Simulation summary

Compound	Space group	System	Functional	Remark	Resistivity of a 5 nm wide square wire at 295 K [μΩ·cm]	Resistivity of a 10 nm wide square wire at 295 K [μΩ·cm]	Resistivity of a 20 nm wide square wire at 295 K [μΩ·cm]
CaZn<sub>2</sub>Al<sub>2</sub>	No. 139	(110) top surface, current in that plane and perpendicular to [1-10], single crystal with fully diffuse surfaces	r²SCAN + a Boltzmann size-effect model	not checked against measurements; its bulk resistivity comes from a calculation that missed its lab check	26.2	19.0	14.9